r²SCAN predicts that V_O defect in amorphous InGaZnO4 with a low density of 5.24 g/cm³ (site average, O bonded to 3×In + 1×Ga) (remark: a learned potential made the glass; not checked against measurements) has a site energy relative to the O-site mean in charge state +2 of -0.07 eV.